- V<sub>8</sub>Rh (I4/mmm, tetragonal), Hf replacing vanadium (Hf<sub>V</sub>) (next to 8 V), 1-in-24 replacement: GGA-PBEsol ΔE<sub>sub</sub> 0.88 eV
- KICl2 (P63/mmc), (11-20) surface, 5.0 Å film: r²SCAN average nearest-neighbor distance ⟨d<sub>NN</sub>⟩ 2.692 Å, slab thickness d between the centres of the outermost atoms 2.879 Å, smallest interatomic separation 2.570 Å
- Ti<sub>2</sub>Cr<sub>2</sub>GaS<sub>8</sub> (Imm2, orthorhombic), Se replacing S (SeS) (next to 2 Cr, 1 Ga and 1 Ti), 1-in-16 replacement: MS0 density of states within about 0.4 eV of the Fermi energy 0.086 states/eV per atom, near-E<sub>F</sub> spin polarization 82.85 %, total spin moment m<sub>s</sub> of the cell 13.97 Bohr magnetons, maximum atom-resolved spin moment 2.852 Bohr magnetons
- Cd<sub>2</sub>Sn<sub>2</sub>PSb<sub>3</sub> (C2, monoclinic), neutral P vacancy (VP), cell size N<sub>atoms</sub> = 32: GGA-PBEsol average outward relaxation of the first-neighbor shell around the defect -0.451 Å, largest host-atom relaxation distance 0.673 Å
- Ga<sub>6</sub>PSb<sub>2</sub>As<sub>3</sub> (P1, triclinic): LDA (remark: doubtful: it includes the strain energy of another functional's geometry) energy of mixing ΔE<sub>mix</sub> (reference states: Ga<sub>6</sub>PAs<sub>5</sub> and Ga<sub>6</sub>PSb<sub>5</sub>, both in space group C2) 14.00 meV atom⁻¹
- La<sub>3</sub>Rh<sub>2</sub>AgIn<sub>3</sub> (P31m, trigonal): HSE density of states within about 0.4 eV of the Fermi energy 0.542 states/eV per atom
- Sr<sub>8</sub>Ca (I4/mmm, tetragonal), (110) face, 17.6 Å slab: r²SCAN surface energy per unit area 0.37 J m-2
- KNa<sub>4</sub>I<sub>5</sub> (Immm, orthorhombic): GGA-PBEsol frequency of the lowest Γ-point optical mode (negative values denote imaginary frequencies) 31.37 cm⁻¹
- CuPN2 (I-42d), Hf substituting for Cu, 1 in 10: LDA (remark: doubtful: the moment doesn't fit the electron count, so bands are partly filled on this k-mesh) total spin moment m<sub>s</sub> of the cell 1.115 Bohr magnetons, maximum atom-resolved spin moment 0.442 Bohr magnetons
- IrZn<sub>2</sub>Ge (P6<sub>3</sub>/mmc, hexagonal), (0001) face, 4.1 Å slab: r²SCAN+rVV10 (remark: doubtful: it includes the strain energy of another functional's geometry) surface energy per unit area 1.53 J m-2
- TaPd<sub>6</sub>Bi (P4/mmm, tetragonal), neutral Pd vacancy (VPd) (next to 8 Pd and 4 Ta), 32-atom supercell, elemental reference states: r²SCAN+SOC (remark: doubtful: it includes the strain energy of another functional's geometry) formation enthalpy 1.85 eV
- Li<sub>2</sub>BaSrBi<sub>2</sub> (P-3m1, trigonal), (11-20) face, 9.9 Å slab: r²SCAN electron affinity 2.45 eV
- Ba<sub>2</sub>Sc<sub>2</sub>O<sub>5</sub> (Ima2, orthorhombic): r²SCAN unit-cell parameter a 16.31 Å, b-axis length 6.064 Å, c-axis lattice parameter 5.935 Å
- HgPb<sub>2</sub>Br<sub>4</sub> (C2/m, monoclinic), (110) face, 12.7 Å slab: r²SCAN surface energy per unit area 0.16 J m-2
- LaYRuPd (F-43m, cubic), (110) face, 9.9 Å slab: vdW-DF3-opt1 density of states within about 0.2 eV of the Fermi energy 0.643 states/eV per atom
- ZrTeSe<sub>4</sub> (P2/m, monoclinic), vanadium replacing Zr, 1-in-4 replacement: r²SCAN+D3(BJ) total spin moment m<sub>s</sub> of the cell 1 Bohr magnetons, maximum atom-resolved spin moment 1.542 Bohr magnetons
- Cu<sub>3</sub>Ag<sub>4</sub>AuAl (Cm, monoclinic): EAM (force field) polycrystalline transverse sound velocity 1.904 km/s, Debye temperature from elastic constants 256.3 K
- Ti<sub>2</sub>Ag (I4/mmm, tetragonal), Si replacing Ag (SiAg), 1-in-9 replacement: r²SCAN+D3(BJ)-ATM ΔE<sub>sub</sub> -0.66 eV
- W3MoS7Se (Pm): r²SCAN+D3(BJ) average volume per atom 18.3 A^3/atom
- SnGe<sub>5</sub>Se<sub>5</sub>Te (P3m1, trigonal), neutral Te vacancy (VTe), 48-atom supercell, elemental reference states: PET-MAD-S 1.6 (machine-learned potential) (remark: doubtful: it relaxed to a cell whose proportions differ from the given one's by over 8%) formation enthalpy 1.87 eV
- VSnSSe<sub>3</sub> (Pm, monoclinic): HSE06+D3(BJ) total magnetic moment per atom 0.17 μB per atom
- Hf<sub>2</sub>RuGe<sub>2</sub> (P4/mbm, tetragonal), neutral Ru vacancy (VRu), 30-atom supercell, elemental reference states: r²SCAN formation enthalpy 2.27 eV
- HfRu<sub>6</sub>Zn (P-6m2, hexagonal): r²SCAN single-crystal elastic constant C33 422.1 GPa, single-crystal elastic constant C44 68.67 GPa, Poisson's ratio ν<sub>H</sub> in the Hill approximation 0.365, aggregate compressional wave velocity V<sub>P</sub> 5.294 km/s, polycrystalline transverse sound velocity 2.441 km/s, Debye temperature from elastic constants 336.6 K
- Ti<sub>3</sub>Ir<sub>2</sub>Ge<sub>3</sub> (P-62m, hexagonal): SOGGA (remark: doubtful: it includes the strain energy of another functional's geometry) formation energy -0.70 eV per atom